Calculated properties

crystal; symmetry; method; magnetic moment [μB per atom]
ThAu3; No. 194; DFT (r2SCAN); 0.00
RaBaNi2O6; P-6m2; DFT (r2SCAN); 0.00
3R-ZrCl2; -; vdW-DF3-opt2; 0.00
AcAl2Si2; No. 139; DFT (PBEsol); 0.00
Li2ScIn; No. 225; DFT (PBE); 0.00
CaAc2Te7; No. 65; r²SCAN+rVV10; 0.00
NaBiTi2O6; No. 99; DFT (r2SCAN); 0.00
SrCa(TeO3)2; No. 11; DFT (r2SCAN); 0.00
TaBe2B2; I4/mmm; DFT (r2SCAN); 0.00
ZrTcSb; No. 62; DFT (r2SCAN); 0.00
RbNa2Nb3O9; No. 38; r²SCAN+rVV10; 0.00
Li8ZrO6; No. 148; DFT (r2SCAN); 0.00